compound & symmetry & functional & remark & highest phonon wavenumber at q = 0 (without LO–TO splitting) [cm^-1] \\
\hline
NaLiBe2F6 & C2/c & r²SCAN+rVV10 & without LO-TO splitting & 968 \\